Formula & Space group & Functional & V/N [Å³ per atom] \\
\hline
InCu7O4 & C2/m & PBEsol & 13.9 \\